Calculations on palladium interfacial diffusion at the coincidence-lattice interface of Cu(111) against Ru(0001) (matched at 13:12 surface cells, rotated by 16.1°, Ru strained by -2.7% and -2.7%) with RPBE (remark: the same calculation in r2SCAN missed its lab check; an idealized interface) yield an energy of the substitutional Pd above the most stable state of Pd there of 0.00 eV and an energy of the pair of substitutional Pd and a vacancy on Cu sites above the most stable state of Pd there of 0.78 eV. With RPBE, we obtain for Pd diffusion along the symmetric tilt grain boundary of hcp Ru with boundary plane (10-11) and tilt axis [1-210] (remark: the same calculation in r2SCAN missed its lab check) an energy of the substitutional Pd above the most stable state of Pd there of 0.00 eV and an energy of the pair of substitutional Pd and a vacancy on Ru sites above the most stable state of Pd there of 1.57 eV. With r2SCAN meta-GGA, we obtain for interfacial diffusion of Pd at the Rh(111)/α-quartz SiO<sub>2</sub>(0001) coincidence interface with O termination (matched at 13:4 surface cells, rotated by 13.9°, SiO2 strained by -1.5% and -1.5%) (remark: this method missed its lab check; an idealized interface) an energy of the substitutional Pd above the most stable state of Pd there of 0.00 eV, an energy of the pair of substitutional Pd and a vacancy on Rh sites above the most stable state of Pd there of 0.28 eV and an energy of the Pd interstitial or interstitialcy above the most stable state of Pd there of 0.83 eV.